Computed values

bare zinc-blende ZnS(110), surface Zn atom (bonded to 3 S, and to O of the adsorbate; 0.3 Å below the adsorbate-free surface's top heavy atom) beside intact adsorbed acetic acid, coverage = 0.82/nm2 by r2SCAN+rVV10 => smallest bonded Zn–S distance 2.29 Å, longest Zn–S bond 2.33 Å, d(Zn–O_ads) 2.04 Å
aqueous equilibrium [ScCl(H2O)5]²⁺ + Cl⁻ ⇌ [ScCl2(H2O)5]⁺ by PBE0-D3(BJ)/SMD//B3LYP-D4 with 12 explicit outer waters (remark: the same calculation in ωB97M-V/SMD missed its lab check; the method's mean absolute error on like measurements is 3.3 log units) => log stability constant (log₁₀ K) at 25 °C -2.4
amorphous porous organosilicate (SiCOH) with a 2:3 molar ratio of methyl groups to silicon (Si27C18O45H54 structural model), reaction Si-O + H2S → Si-SH + H-O of one molecule with one Si-O bond, one typical bond, r = 1.61 Å, θ(Si–O–Si) = 149°, nearest neighbors of attacked Si: 4 O, of leaving O: 2 Si by r2SCAN on r2SCAN+rVV10 geometries (remark: the same calculation in r2SCAN+rVV10 missed its lab check on reaction energies; the glass is a bond-switching model) => overall reaction energy from the free gas molecule and guest-free glass to the product (negative if downhill) 1.29 eV
Ta in Im-3m, interstitial P, most stable site, P next to 6 Ta, P taken from PH3 with release of H2 by r2SCAN+rVV10 on rescaled r2SCAN geometries (remark: not checked against measurements) => E_sol (no ZPE) -0.01 eV, ZPE-corrected solution energy (ZPE from r2SCAN) -0.16 eV
CH3C(CH2)N adsorbed on a silicon-terminated CoSi2(111) slab precovered with 2.7 cobalt atoms per nm², 1.12 nm² surface supercell by RPBE//rev-vdW-DF2 (remark: the same calculation in rev-vdW-DF2 missed its lab check on clean surfaces) => E_f [CH4(g)/NH3(g)/H2(g) reference] 3.69 eV, shift in adsorption energy vs. the clean surface (positive if weaker) 0.27 eV
GaN(0001), with three Cl for every four top Ga atoms, one impact of a neutral 35 eV Ar atom, incident along the normal, on a line that passes 1.42 Å from Cl 1.8 Å above the top and 0.16 Å from Ga 0.1 Å below the top, slab at 0 K by r2SCAN molecular dynamics (remark: not checked against measurements; the total energy wasn't well conserved; one trajectory, not a mean) => Ar kinetic energy after reflection 5.80 eV, E_out/Ein for reflected Ar 16.6 %, kinetic energy of the Cl ejected from the front 0.19 eV
OZn, substitutional bromine on the oxygen site (BrO), N_defect = 1e20 cm^-3, charge state +1, free-carrier scattering omitted by r2SCAN + T-matrix and Boltzmann transport (remark: this method missed its lab check on dopants that give free carriers; the defect's scattering is probably a little low) => mode-averaged phonon-defect scattering rate at 1.5 THz with only the interatomic force constants (IFCs) perturbed 1.9 ns⁻¹, mode-averaged phonon-defect scattering rate at 2 THz with only the interatomic force constants (IFCs) perturbed 19 ns⁻¹, mode-averaged phonon-defect scattering rate at 3 THz with only the interatomic force constants (IFCs) perturbed 59 ns⁻¹, mode-averaged phonon-defect scattering rate at 4 THz with only the interatomic force constants (IFCs) perturbed 52 ns⁻¹
monoclinic HfO2 in P21/c, Si on Hf's site next to interstitial N, charge +2, spin 1/2, about C1 symmetry, nucleus: Si with 4 O at 1.64 to 1.85 Å and 1 N at 1.78 Å, part of the defect, 1.78 Å from the atom with the most spin by r2SCAN on HSE06 geometries => ∫(ρ↑ − ρ↓) dV over the atom's Voronoi cell 0.003 electrons
interstitial Ni in amorphous La2Si2O7, charge state 0, averaged over the lowest-energy site in each cell by r2SCAN meta-GGA (remark: this method missed its lab check; a learned potential made the glass) => first-neighbour distance of the Ni atom 1.80 Å
a-InGaZnO (In:Ga:Zn = 1:2:1), In atom (with a share of the trapped electrons; neighbours O at 2.16, 2.28 and 2.52 Å; nearest metal Ga at 3.02 Å; 2.48 Å from the defect) at interstitial H (charge -1; as a hydroxyl; nearest metals In at 2.5 Å, Zn at 2.6 Å, In at 2.7 Å, In at 2.7 Å and Zn at 2.8 Å) by r2SCAN ΔSCF (remark: not checked against measurements; a learned potential made the glass; it may ionize in a larger cell; metals trap two of the electrons, and in HSE06 such forms are almost never as stable as charge +1; includes a lasting rearrangement of the glass; without the cell's charged background, about 0.2 eV higher per unit of positive charge) => In 3d BE shift vs. mean In BE of the defect-free film -0.51 eV
amorphous indium gallium oxide with an atomic In:Ga ratio of 1:2, O atom (bonded to 3 Ga; 2.16 Å from the defect) at an O vacancy (charge +2; the missing O was bonded to 1 In and 2 Ga; nearest metals Ga at 1.7 Å, Ga at 2.0 Å, In at 2.5 Å, Ga at 3.0 Å and Ga at 3.0 Å) by r2SCAN meta-GGA (remark: such values missed their lab check; a learned potential made the glass) => ¹⁷O NMR quadrupolar coupling parameter C_Q 5.55 MHz, EFG tensor asymmetry 0.32
InGaZnO4 in P2/m, Li on Zn's site next to a vacancy of In, with its cations ordered, on the In site with 6 O neighbours at a mean 2.19 Å, net spin 1 μB at charge -1 and 2 μB at charge -2, in a metastable form at charge -1 by HISS (remark: may be a broken-symmetry spin state; one charge is never the lowest (negative U); the carrier's state changes on the way, so the curve is extrapolated; the carrier changes its orbital on the way; from an extrapolated curve; such barriers missed their lab check, and real ones can be far lower) => classical activation energy for electron capture at charge -1, from the CC diagram 0.21 eV
InAlP2 (P-4m2) with C on 3.12% of the P sites (6.8×10²⁰ cm⁻³), ordered alloy, periodic array of neutral dopants, at the undoped r2SCAN lattice, no spin-orbit coupling by r2SCAN meta-GGA (remark: the same calculation in HSE06 missed its lab check) => optical mass m_opt of the pristine host in the rigid-band approximation (RBA) at equivalent hole doping 0.661 m0, unscreened plasma energy of the undoped host in the rigid-band approximation at the same hole concentration 1.19 eV
monoclinic Ga2O3, zirconium–oxygen complex (Zr_Ga–O_i), energetically preferred configuration in each charge state by HSE06 hybrid DFT (remark: not checked against measurements) => transition level (1+/1-) above Ev 2.43 eV, pressure coefficient of ε(+1/-1) − EV 11 meV/GPa, shift per unit pressure of the (+1/-1) trap depth measured from the conduction band edge, EC − ET 35 meV/GPa
wurtzite GaN with Li on 8.33% of the cation sites and Zr on 16.7% of the cation sites, stress-free, one quasi-random Ga36Zr8Li4N48 cell by HSE06 hybrid DFT (remark: not checked against measurements) => square of the thickness-mode electromechanical coupling factor kt 9.0 %
AlCTa2 in P6_3/mmc, manganese interstitial migration by PBEsol on r2SCAN geometries => Mn magnetic moment at the saddle point 2.07 μ_B
HfO4Zr in Pc, tantalum–yttrium complex (TaHf–YHf), polar orthorhombic phase, Hf and Zr in alternate (001) planes, charge +1, spin 1/2, about C1 symmetry, nucleus: Hf with 7 O at 2.03 to 2.22 Å, 2.21 Å from the atom with the most spin by HSE06 hybrid DFT (remark: a lower, rearranged state exists; the isotropic part lacks core polarization) => isotropic hyperfine coupling constant of ¹⁷⁷Hf -22.4 MHz, axial part (A∥ − A_iso)/2 of the ¹⁷⁷Hf hyperfine tensor -0.74 MHz
hexagonal La2O3 in P-3m1, Si on La's site next to a vacancy of O, charge 0, spin 1/2, on the O site with 4 La at a mean 2.39 Å, about Cs symmetry, nucleus: O with 4 La at 2.33 to 2.43 Å, 2.43 Å from the atom with the most spin, mean of 2 alike by DD-PBE0 on HSE06 geometries (remark: this charge is never the stable one) => ¹⁷O A_iso -2.46 MHz, anisotropic ¹⁷O hyperfine coupling constant b (A∥ = a + 2b) -3.66 MHz, CQ(¹⁷O) 0.95 MHz, ∫(ρ↑ − ρ↓) dV over the atom's Voronoi cell 0.077 electrons
O-vacancy defect in an a-In-Ti-O film composition of In:Ti = 5:1 (atomic), mean of the values at the individual sites by r2SCAN meta-GGA (remark: a learned potential made the glass; probably too shallow; leaves out levels buried in the valence band, so may be too shallow; some of its traps are shallow in r2SCAN, and may ionise in a larger cell) => filled Kohn-Sham defect level relative to the conduction band minimum, charge 0 -0.65 eV
CHf in Fm-3m, (111) surface, slab thickness 16.1 Å, surface cell 1×1, ions relaxed, plane spacing d = 1.34 Å at the cut, as-cut terminations Hf and C by r2SCAN meta-GGA (remark: r2SCAN probably overstates the clean faces' magnetism; may depend on the slab's thickness) => work function φ (on the side cut with Hf outermost) 3.7 eV, work function φ (on the side cut with C outermost) 5.5 eV
transition state 1 in the aqueous-phase Ga–Sb scission of the GaSb model cluster Ga(OH)2(H2O)-SbH2 by HBr, 3 further explicit waters, etchant at 1 mol/L, its parts already together, a path on which the metal first binds the new group; at this point: Ga-Br forms by B3LYP-D4/C-PCM => Ga(central)–Sb(leaving) bond length 2.621 Å, magnitude of the imaginary vibrational frequency 42 cm^-1, bond-forming Ga–Br distance 3.099 Å, ∠(incoming group···central atom–leaving group) 93 degrees
Si-N cleavage by F⁻(aq) + NH4⁺(aq) in Si(NHSiH3)(NH2)2-NHSiH3 (SiN cluster model), with 3 extra water molecules treated explicitly, 1 mol L⁻¹ preassembled etchant, via an associative pathway by ωB97M-V/C-PCM//B3LYP-D4 (remark: this method missed its lab check) => Gibbs free energy of the reactant complex relative to the separated reactants at 25 °C 28.1 kJ/mol, G_rel of the 1st TS (forming Si–F bond, 25 °C, zero at separated reactants) 56.1 kJ/mol, Gibbs energy change from the separated reactants to the first intermediate (adduct) at 25 °C 38.7 kJ/mol, relative free energy of the second transition structure (H transfer) at 25 °C, with the sum of the isolated reactants set to zero 53.4 kJ/mol, relative Gibbs energy of the adduct INT2 (25 °C, separated reactants as zero) 32.0 kJ/mol, Gibbs energy ΔG of the Si–N bond-breaking transition state TS3 at 25 °C referenced to infinitely separated reactants 36.1 kJ/mol
amorphous gallium zinc oxide with an atomic Ga:Zn ratio of 1:5, O atom (bonded to 1 Ga and 3 Zn; 3.65 Å from the defect) at interstitial H (charge +1; as a hydroxyl; nearest metals Zn at 2.5 Å, Zn at 2.6 Å, Zn at 2.6 Å, Zn at 2.7 Å and Zn at 2.7 Å) by LAK on r2SCAN geometries (remark: such values missed their lab check; a learned potential made the glass; includes a lasting rearrangement of the glass) => ¹⁷O NMR quadrupolar coupling parameter C_Q 2.95 MHz
near-interface O vacancy with added NH, for a-SiO2 on a-InGaZnO4, within non-crystalline InGaZnO4, 2.2 Å from interface no. 1 by HSE06 hybrid DFT (remark: one site in one model; a lower structure may be missing; the passivant doesn't stay bonded at the defect; a nearby site is lower; a lower state of another sort isn't counted; includes a wider rearrangement of the stack; an unsure charge correction; not checked against measurements) => ΔE_pass vs. gas-phase N2 and H2 molecules, negative if exothermic, EF at the mid-gap of a-InGaZnO4 -0.37 eV, passivation reaction energy using NH3 as the source and giving off H2 (negative for exothermic), with EF at mid-gap of amorphous InGaZnO4 0.74 eV
bare TiN(100), one impact of a neutral 50 eV Ar atom, incident along the normal, on a line that passes 0.63 Å from N at the top and 1.49 Å from Ti 0.2 Å below the top, slab at 0 K, depths below the host's highest atom, negative above it by r2SCAN molecular dynamics (remark: one trajectory, not a mean) => total kinetic energy of the slab atoms after 24.6 fs 9.85 eV, total kinetic energy of the slab atoms after 31.9 fs 19.88 eV, total kinetic energy of the slab atoms after 93 fs 11.42 eV, total kinetic energy of the slab atoms after 149.4 fs 12.91 eV, total kinetic energy of the slab atoms after 174.8 fs 13.80 eV, total kinetic energy of the slab atoms after 204.8 fs 15.44 eV
Si(110), with one H on each top Si atom, etch step (*Si)(*SiH)2Si(OCH3) + H2O(g) → (*Si)(*SiH)Si(OCH3)(OH) + *SiH2 (H2O breaking the Si-Si chain bond), 1.25 nm² cell by HSE06-D3(BJ)//r2SCAN+rVV10 (remark: its k-points omit Γ, so the gap may be too wide) => calculated thin-slab bandgap (before the etch step, surface states included) 2.52 eV, vacuum-aligned HOMO level of the starting slab -5.30 eV, LUMO level of the slab before the etch step (E_vac = 0) -2.78 eV, calculated energy gap Eg of the thin slab with its surface states at the transition state 2.47 eV, calculated thin-slab energy gap with the products still on the surface, taking surface states into account 2.49 eV
CHC(O)O adsorbed on Pt(111) by rev-vdW-DF2 (remark: this method missed its lab check) => E_f [CH4(g)/H2O(g)/H2(g) reference] 3.45 eV
OH adsorbate on OCH3-modified α-cristobalite SiO2(101) (OCH3: 4.9 nm⁻²), 0.61 intact molecules per nm² by r2SCAN+rVV10 in VASP (remark: not checked against measurements; at best metastable, as a reacted form is lower in r2SCAN+rVV10) => E_ads (negative for stable adsorption) -0.31 eV
Al in Fm-3m, Mn_Al-N_i pair, supercell with 108 lattice sites by RPBE on rescaled r2SCAN geometries (remark: not checked against measurements; may not be converged with the k-mesh) => binding energy of the lowest-energy configuration found (positive = attractive) 0.051 eV
amorphous In-Zn oxide (In:Zn = 1:3), O atom (bonded to 1 In and 2 Zn; 3.93 Å from the defect) at an O vacancy with one H 3.4 Å away (charge -1; as H on metal; the missing O was bonded to 4 Zn; the metals nearest to the vacant site are In at 1.8 Å, Zn at 1.9 Å, Zn at 1.9 Å, Zn at 2.7 Å and Zn at 3.1 Å) by r2SCAN meta-GGA (remark: not checked against measurements; a learned potential made the glass; it may ionize in a larger cell; metals trap two of the electrons, and in HSE06 such forms are almost never as stable as charge +1; without the cell's charged background, about 0.2 eV higher per unit of positive charge; with the core hole its sign may differ) => O 1s BE shift (initial state only) vs. mean O BE of the defect-free film -0.34 eV, O 1s BE shift (initial state only, same atom, defective minus pristine) -0.06 eV
AlN in P6_3mc, ordered alloy formed by replacing 1 out of every 8 N atoms with O, wurtzite structure, neutral Al8N7O supercell, space group Cm, sheared on (10-10) along [-12-10], all other stress components relaxed by r2SCAN meta-GGA (remark: not checked against measurements; the cell distorts with no load, and only one orientation of that was followed; earlier instabilities weren't tested) => ideal shear strength (ISS) taken as the first peak in true stress 17.6 GPa, engineering shear strain at peak shear stress 22.6 %, change in ideal shear strength relative to the pure host -11.4 %
one Cr atom on a suspended 1H-MoS2 monolayer having a single upper-face S vacancy, with 6% biaxial tensile strain by r2SCAN+rVV10 (remark: this method missed its lab check) => binding strength at the deepest site, measured from the isolated atom (positive if bound) 3.22 eV, ΔETS for atom permeation, referenced to the gas-phase atom -2.32 eV, lowest-energy-site energy with respect to bulk chromium 0.53 eV, formation energy of the pass-through transition state, referenced to bulk Cr 1.43 eV, energy change from an adatom on the pristine sheet to the most stable site -1.03 eV, saddle-point energy for permeation through the sheet, relative to an adatom on the pristine sheet -0.12 eV